First-principles data

Ta on Mo's site beside an adatom of H in free-standing monolayer 2H-MoSe2 by rev-vdW-DF2 (remark: the same atoms are lower as another defect; not checked against measurements) -> binding energy (positive if they attract) (between neutral defects) 1.25 eV
Co_W with adjacent adsorbed H in monolayer 2H-WS2 without substrate by HSE06 (remark: not checked against measurements) -> binding energy (positive if they attract) (between neutral defects) 2.05 eV
N_Se + V_Se pair on opposite faces of a free-standing 2H-WSe2 monolayer by rev-vdW-DF2 (remark: not checked against measurements) -> binding energy (positive if they attract) (between neutral defects) 0.52 eV
pair of Cl-on-S defects facing each other across a suspended 2H-MoS2 monolayer by rev-vdW-DF2 (remark: not checked against measurements) -> binding energy (positive if they attract) (between neutral defects) 0.20 eV